PBE0 run on C4 Se6 (P21/c, monoclinic), under 1 GPa pressure finished: computed band gap = 2.4 eV
r2SCAN meta-GGA run on RuCo6Ni2 (Immm) (remark: doubtful: two programs disagree under PBEsol) finished: volume = 11 Å³/atom